Simulation summary

formula	space group	measured	theory	result
ordered BaSi0.75Ge0.25N2	P-4	-	hybrid DFT (HSE06)	density ρ 5.801 g/cc; mean distance to the closest neighbouring atom 2.013 Å; a 5.573 Å; lattice parameter c 7.541 Å; mean nearest-neighbour (NN) distance of silicon for a coordination number of 4 1.752 Å; mean nearest-neighbour (NN) distance of germanium for a coordination number of 4 1.849 Å
Sc6Bi3SbTe2	C2	-	DFT (r2SCAN)	density ρ 6.678 g/cc; mean distance to the closest neighbouring atom 2.945 Å; a 7.289 Å; lattice parameter b 12.65 Å; lattice parameter c 7.287 Å; conventional unit-cell parameter β 109.4 degrees
Re3PtFe4	Fmm2	-	DFT (PBEsol)	density ρ 16.61 g/cc; mean distance to the closest neighbouring atom 2.526 Å; a 5.272 Å; lattice parameter b 8.283 Å; lattice parameter c 8.950 Å; mean nearest-neighbour (NN) distance of rhenium for a coordination number of 12 2.593 Å
MgCd3Zn2Te4S2	Cm	-	hybrid DFT (HSE06)	density ρ 5.045 g/cc; mean distance to the closest neighbouring atom 2.538 Å; a 22.56 Å; lattice parameter b 4.342 Å; lattice parameter c 7.170 Å; conventional unit-cell parameter β 90.10 degrees
ordered Mg0.4Cd0.6S0.4Te0.6	I-4m2	-	hybrid DFT (HSE06)	density ρ 4.544 g/cc; mean distance to the closest neighbouring atom 2.680 Å; mean nearest-neighbour (NN) distance of sulfur for a coordination number of 4 2.591 Å
Nb2AgF12	P-1	-	r2SCAN+D3(BJ)	density ρ 4.117 g/cc; mean distance to the closest neighbouring atom 1.919 Å; a 4.983 Å; lattice parameter b 5.441 Å; lattice parameter c 8.853 Å; mean nearest-neighbour (NN) distance of niobium for a coordination number of 6 1.917 Å
Mg2LaPrPt2In6	Pmm2	-	DFT (PBEsol)	density ρ 8.713 g/cc; mean distance to the closest neighbouring atom 2.788 Å; a 4.339 Å; lattice parameter b 8.277 Å; lattice parameter c 7.470 Å; mean nearest-neighbour (NN) distance of lanthanum for a coordination number of 13 3.420 Å
Co3PtAl4	R3	-	DFT (r2SCAN)	density ρ 7.835 g/cc; mean distance to the closest neighbouring atom 2.402 Å; a 6.603 Å; lattice parameter c 8.079 Å; mean nearest-neighbour (NN) distance of platinum for a coordination number of 7 2.538 Å; mean nearest-neighbour (NN) distance of cobalt for a coordination number of 7 2.491 Å
Ba2Cd2Se3SO16	P1	-	DFT (r2SCAN)	density ρ 4.921 g/cc; mean distance to the closest neighbouring atom 1.779 Å; a 5.129 Å; lattice parameter b 8.135 Å; lattice parameter c 8.894 Å; mean nearest-neighbour (NN) distance of sulfur for a coordination number of 4 1.481 Å
CdPbP2	I-42d	-	DFT (r2SCAN)	density ρ 5.847 g/cc; mean distance to the closest neighbouring atom 2.590 Å; a 6.017 Å; lattice parameter c 11.97 Å; mean nearest-neighbour (NN) distance of lead for a coordination number of 4 2.623 Å
CsRbCuAuCl6	I-4m2	-	hybrid DFT (HSE06)	density ρ 3.882 g/cc; mean distance to the closest neighbouring atom 2.545 Å; a 7.353 Å; lattice parameter c 10.94 Å; mean nearest-neighbour (NN) distance of cesium for a coordination number of 12 3.764 Å; mean nearest-neighbour (NN) distance of rubidium for a coordination number of 12 3.764 Å
tetragonal SrHfO3	-	SrHfO3 (perovskite): density 7.74 g/cm³ (from unit-cell volume)	DFT (r2SCAN)	density ρ 7.678 g/cc; mean distance to the closest neighbouring atom 2.179 Å; a 5.733 Å; lattice parameter c 8.267 Å; mean nearest-neighbour (NN) distance of hafnium for a coordination number of 6 2.068 Å